[r²SCAN] orthorhombic Zn6La5Sr (Cmmm): Curie temperature (Tc) = 35 K, mean-field transition temperature T_MF = 51 K, Curie-Weiss temperature θ_CW = 46 K, magnon bandwidth = 228 meV
[r²SCAN] cubic Pt4SrSi12 (Im-3): reflectance dip wavelength = 560 nm, R at the reflectance dip = 39 %
[r²SCAN] orthorhombic ZnNi3Ca4 (Pmm2): width of the photon-energy range with hyperbolic dispersion = 0.00 eV, average imaginary part of the interband relative permittivity (800–2500 nm) = 32
[r²SCAN] tetragonal SnPd2CaSb (P4/nmm): calculated band gap with SOC = 0.00 eV
[r2SCAN+rVV10] C12H8CuN4O2 (P21): ratio of bulk modulus to shear modulus = 2.37, longitudinal wave velocity = 4.01 km s⁻¹, speed of sound (transverse waves) = 2.08 km s⁻¹, Debye velocity = 2.33 km s⁻¹, θ_D = 316 K, minimum lattice thermal conductivity κ_min = 0.95 W m⁻¹ K⁻¹
[r²SCAN] hexagonal GaNi2Ba (P63/mmc): ħω_p (intraband, unscreened) = 3.83 eV, lowest principal unscreened plasma frequency = 1.63 eV, lowest-energy plasmon = 10.14 eV, plasmonic figure of merit −ε′/ε″ at 633 nm = 0.11, solar absorptance of an opaque sample = 44 %, visible transmittance T_vis at a film thickness of 10 nm = 35 %
[r²SCAN] tetragonal Co9FeTa2 (P4/mmm): absorptive part of the interband relative permittivity at 0.5 eV = 49, absorptive part of the interband relative permittivity at 0.75 eV = 48, absorptive part of the interband relative permittivity at 1 eV = 41, absorptive part of the interband relative permittivity at 1.25 eV = 47, absorptive part of the interband relative permittivity at 1.5 eV = 45, absorptive part of the interband relative permittivity at 2 eV = 39
[r²SCAN] tetragonal NiScC2 (P4/nmm): mean Sc Bader volume = 9.4 Å3, mean Ni Bader volume = 10.2 Å3, mean C Bader volume = 10.6 Å3
[r²SCAN] antiperovskite InEr3N: elastic modulus c11 = 206 GPa, elastic modulus c12 = 46.6 GPa, elastic modulus c44 = 73.0 GPa
[r²SCAN] monoclinic NiLa4Ge (C2/c): abs(C_Q) for Ge = 29.8 MHz, maximum germanium nuclear quadrupole resonance (NQR) frequency = 4.95 MHz
[r²SCAN] orthorhombic Al2InRhSc3Ge2 (Amm2): mean atomic volume = 18.1 Å³/atom
[r²SCAN] tetragonal Cr3N2 (I4/mmm): CIE 1976 lightness = 75, CIE 1976 a* coordinate = -1, b* coordinate in CIELAB colour space = 3, C* = 3
[r²SCAN] tetragonal TaZr2HfN (P4/mmm): V_zz(Hf) = -29.8 ×10²¹ V/m², electric field gradient asymmetry η at the hafnium nucleus = 0.00, abs(C_Q) for Hf = 2425 MHz, maximum hafnium nuclear quadrupole resonance (NQR) frequency = 520 MHz, V_zz(Zr) = -10.5 ×10²¹ V/m², electric field gradient asymmetry η at the zirconium nucleus = 0.02
[r2SCAN+rVV10 shifted to the HSE06 gap] orthorhombic GaYBa2Te5 (Cmc21): n(0) = 2.75, electronic dielectric constant = 7.54, refractive index at 589 nm = 2.97, Δn (long-wavelength limit) = 0.131, 589 nm birefringence = 0.192, photon energy at which the direct absorption coefficient reaches 1 μm⁻¹ = 1.23 eV
[r2SCAN+U+rVV10] monoclinic FeBi2F8 (C2/m): mean-field transition temperature T_MF = 5.0 K, Curie-Weiss temperature θ_CW = -5.2 K, magnon bandwidth = 0.67 meV, highest magnon speed = 0.36 km s⁻¹
[r²SCAN] tetragonal CuPtSc2 (P4/mmm): absorptive part of the interband relative permittivity at 3 eV = 5.2, absorptive part of the interband relative permittivity at 5 eV = 12
[r²SCAN] RhPtAu2 (P4mm): heat of formation = 0.05 eV per atom
[r2SCAN+rVV10] orthorhombic BiY4S2 (Cmcm): first-neighbor distance r(Y–S) = 2.67 Å, first-neighbor distance r(Y–Bi) = 3.09 Å
[r2SCAN+rVV10] Na3CrV2Te6 (C2/m): magnetic moment on the chromium atom = 3.21 μB, magnetic moment on the vanadium atom = 2.18 μB
[r2SCAN shifted to the HSE06 gap] monoclinic Pu2N2F (C2/m): calculated onset–gap separation (E_onset − E_gap) = 0.01 eV, photon energy at which the direct absorption coefficient reaches 10 μm⁻¹ = 0.50 eV, absorption coefficient at 589 nm from direct transitions = 21 per μm, limiting efficiency of a 0.5-micrometre-thick solar cell based on the direct absorption spectrum = 12.8 %
[r²SCAN] MAX-phase Ti2GeC (remark: metallic, and in good metals electrons carry most of the heat): electron thermal conductivity k_e at 300 K (WF law) = 39 W m⁻¹ K⁻¹, ratio of bulk modulus to shear modulus = 1.46, longitudinal wave velocity = 7.52 km s⁻¹, speed of sound (transverse waves) = 4.50 km s⁻¹, Debye velocity = 4.98 km s⁻¹, θ_D = 626 K, minimum lattice thermal conductivity κ_min = 1.6 W m⁻¹ K⁻¹; vs lab value: Debye temperature = 625 K (211 MAX phase, calorimetric)
[r2SCAN+rVV10 shifted to the HSE06 gap] rhombohedral Zr3MnK2S8 (R3m): n(0) = 2.39, electronic dielectric constant = 5.73, refractive index at 589 nm = 2.69, Δn (long-wavelength limit) = 0.339, 589 nm birefringence = 0.576, photon energy at which the direct absorption coefficient reaches 1 μm⁻¹ = 1.87 eV
[r2SCAN+rVV10] triclinic C8H24N4O20P4 (P-1): first-neighbor distance r(H–O) = 1.01 Å, first-neighbor distance r(H–N) = 1.03 Å, first-neighbor distance r(C–H) = 1.09 Å, first-neighbor distance r(C–O) = 1.22 Å, first-neighbor distance r(P–O) = 1.48 Å
[HSE06] orthorhombic Ta2NpN5 (Cmcm): calculated E_g (direct) = 2.08 eV
[r²SCAN] La2YCu9 (R-3m): CIE 1976 lightness = 83, CIE 1976 a* coordinate = 0.00, b* coordinate in CIELAB colour space = 6, C* = 6
[r²SCAN] orthorhombic Y2B3C (Pmm2): V_zz(C) = 0.84 ×10²¹ V/m², electric field gradient asymmetry η at the carbon nucleus = 0.78
[r2SCAN + SOC] monoclinic InLiTeSe (Cc): spin-orbit-induced spin splitting in the valence band = 8 meV, valence-band linear Rashba/Dresselhaus spin-splitting coefficient = 0.21 eV Å, spin-splitting energy ΔE (CB) = 8 meV, coefficient α of the linear-in-k spin splitting in the conduction band = 0.36 eV Å
[r2SCAN+U] orthorhombic Pu2K3O7 (Cmc21): electron occupation of the 3p subshell per potassium atom = 6.0, band center ε_3p − E_VBM of occupied K states = -12.31 eV, electron occupation of the 6d subshell per plutonium atom = 1.6, band center ε_6d − E_VBM of occupied Pu states = -3.31 eV, electron occupation of the 5f subshell per plutonium atom = 4.7, band center ε_5f − E_VBM of occupied Pu states = -1.91 eV
[r2SCAN+rVV10] orthorhombic Ba4As2O (Cmce): mean atomic volume = 32.5 Å³/atom
[HSE06] ZnC2O4·4H2O (P3121): calculated band gap E_g = 5.21 eV
[r²SCAN] tetragonal CoFe3 (P4/mmm): ħω_p = 6.42 eV, square root of the mean-square Fermi velocity = 7.68 ×10⁵ m/s, resistivity–mean free path product (ρλ) = 10.5 ×10⁻¹⁶ Ω m², lowest Drude plasma frequency = 6.34 eV, ħω_p (max) = 6.56 eV, resistivity–mean free path product along the best axis = 9.65 ×10⁻¹⁶ Ω m²
[r²SCAN] monoclinic Au5Cu2Pd5 (C2/m): ratio of absorption cross-section to particle volume for a small sphere suspended in water at wavelengths of 400 to 700 nm = 20 μm²/μm³, ratio of absorption cross-section to particle volume for a small sphere suspended in water at wavelengths of 700 to 1350 nm = 4.8 μm²/μm³